Within DFT-PBEsol, triclinic Pd₂RbCs₃Te₂Se₂ in P1 (remark: doubtful) is found to have an average ε_∞ of 7.277 and a static refractive index n(0) averaged over directions of 2.698. Within DFT-r2SCAN, monoclinic SnCa₂GeSe₄ in P2/m (-0.75% biaxial strain in the (001) plane) (remark: doubtful) is found to have an average ε_∞ of 9.142 and a static refractive index n(0) averaged over directions of 3.024. Within DFT-r2SCAN, Ca2MgO3 in P-3m1 is found to have an average ε_∞ of 3.453, a static refractive index n(0) averaged over directions of 1.858 and a linear birefringence (e-ray index minus o-ray index) of -0.001. Within DFT-r2SCAN, orthorhombic Ca₄NPSe in Cmcm is found to have an average ε_∞ of 6.370 and a static refractive index n(0) averaged over directions of 2.524.